DFT results

At the HSE06 + transition-state theory with a kT/h prefactor level, ordinary Si–Si bond in the vicinity of the Si(001)/SiO2 interface (0.2 Å into the amorphous SiO2 from interface 2, total charge 0, reaction: Si-Si + HF → Si-F + H-Si) (remark: one path at one site in one model; more than one step, with one saddle converged; not checked against measurements) shows a decadic logarithm of the forward rate constant in 1/s, corrected for zero-point energy, at 125 °C of 2.0, a decadic logarithm of the forward rate constant in 1/s, corrected for zero-point energy, at 400 °C of 6.7, a log10 kr (s⁻¹, ZPE-corrected, T = 125 °C) of -13.2 and a log10 kr (s⁻¹, ZPE-corrected, T = 400 °C) of -2.3.
At the optB88-vdW//rev-vdW-DF2 level, Ta(CH3)* → Ta(CH2)* + H* on the Si-terminated TaSi2(10-12) surface (remark: this method puts whole depositions too far uphill) shows a reaction energy for separately adsorbed reactants and products of 0.31 eV.
According to ωB97M-V without VV10//ωB97X-D3(BJ), gaseous BH(NMe3) (name: hydrido(trimethylamine)boron) (remark: a ground state's spin is unsure) has a permanent electric dipole moment of 6.30 D.
At the rev-vdW-DF2 level, the splitting of adsorbed SiBr2N(CH3)2 into adsorbed SiBrN(CH3)2 and one bromine adatom on the silicon-terminated (210) face of TiSi (axis lengths b < c < a) shows a Si-Br bond length in the transition state (breaking bond) of 2.89 Å, a magnitude of the imaginary vibrational wavenumber at the saddle point, slab kept rigid of 31 cm⁻¹, a net Bader charge of the adsorbate at the transition state of -0.73 e and a ZPE correction to Ea,fwd of 0.00 eV.
At the LDA on r2SCAN+rVV10 geometries level, Sr on the Ba site at the 180° ferroelectric domain wall on the (100) plane in tetragonal BaTiO3 (strained to match SrTiO3 in a and b, defect carrying charge 0 at (0, 0, 0) in units of the non-polar parent's lattice vectors, sheet density of one defect per 65 Å² of wall, wall translated with a flat profile) (remark: not checked against measurements; may not be converged with the cell's length) shows an energy barrier for the domain wall to step through the defect in the easier direction of 0.331 eV, an energy barrier for the domain wall to step through the defect in the harder direction of 0.375 eV, a highest overall energy barrier for domain-wall motion past the defect in the easier direction of 0.376 eV, an overall energy barrier for the domain wall to pass the defect, harder direction of 0.376 eV and an activation energy for motion of an equal area of pristine domain wall of 0.350 eV.
At the r2SCAN-D4/SMD//B3LYP-D4 level, the aqueous oxidation of the Si-Si bond of Si(SiH3)(NH2)(OH)-SiH3 (a cluster model of silicon with nitrogen) by H2O2 (explicit solvation by 3 extra waters, 1 molar etchant, oxidation in more than one elementary step) (remark: this method missed its lab check) shows a complexation free energy at 25 °C (reactant complex minus separated reactants) of 19.1 kJ mol⁻¹, a G_rel of the 1st TS (Si–O formation with 4-fold H transfer, 25 °C, separated reactants as reference) of 38.6 kJ mol⁻¹, a Gibbs free energy change for forming the intermediate adduct from the separated reactants at 25 °C of -17.5 kJ mol⁻¹, a free energy of the second transition state (Si–O bond forming, Si–Si and O–O bonds breaking, hydrogen transfer) with respect to the isolated reactants at 25 °C of -2.3 kJ mol⁻¹ and a Gibbs free energy of the product complex relative to the separated reactants at 25 °C of -535.4 kJ mol⁻¹.
According to r2SCAN+rVV10, an antiparallel bilayer of ZrS2 on GaSe sliding from AbbA BaC to AbbA CbA stacking (bottom-up stacking notation, uppercase anions, strained into a commensurate 1×1 cell) (remark: not checked against measurements; the shear stress is rough) has a peak interlayer shear stress (out of AbbA CbA stacking) of 341 MPa.
According to optB88-vdW//rev-vdW-DF2, CH3Br* → CH3* + Br* on the Si-terminated NbSi2(10-12) surface (remark: the same calculation in rev-vdW-DF2 missed its lab check) has an activation energy (Ea) relative to the adsorbed reactant state of 0.63 eV and a TS energy vs. gas-phase reactant of 0.10 eV.
According to transition-state theory on rev-vdW-DF2//r2SCAN+rVV10, tetrakis(dimethylamido)hafnium adsorbed on a full inhibitor layer of hexanethiol (bound by HexSH → C6H13S* + ½ H2; 6.1 per nm²) on bare (110) face of tungsten (1.48 nm² slab cell, gas phase at 10 Pa) (remark: not checked against measurements; with estimated vibrations) has a lg θeq for molecular adsorption at 250 °C, with no reactions considered of -12.9.
According to PBEsol on rescaled r2SCAN geometries, one additional N atom incorporated in an amorphous Ti37Al27C36 matrix (in one cell, at the most stable site, with nearby atoms Al 1.92, Al 1.93, Ti 2.13, Ti 2.15, Ti 2.20 Å away, without zero-point energy) (remark: not checked against measurements; a learned potential made the glass) has a solution energy E_sol at the lowest-energy site (per atom, referenced to N2 gas) of -1.72 eV.
At the r²SCAN level, an In atom (bonded to 6 O at 2.02 to 2.49 Å) in amorphous mixed oxide of indium, gallium and zinc in the atomic proportions 10:1:1 (undefected host, quenched structure no. 1) (remark: such values missed their lab check, which had only other elements; a learned potential made the glass) shows a ¹¹⁵In C_Q of -349 MHz and a ηQ of 0.20.
According to HSE06 on r2SCAN geometries, a Zn atom (bonded to 3 O; to 4 O without the defect; 2.25 Å from the defect) at an O vacancy (charge +2; the missing O was bonded to 1 In, 1 Ga and 1 Zn; nearest metals Zn at 2.2 Å, Ga at 3.0 Å, Zn at 3.4 Å, In at 3.4 Å and Zn at 3.4 Å) in amorphous InGaZnO4 with a low mass density of 5.24 g cm⁻³ (remark: such values missed their lab check; a learned potential made the glass; the structure isn't a minimum in HSE06; includes a lasting rearrangement of the glass) has a ⁶⁷Zn quadrupole coupling constant (C_Q) of 55.4 MHz.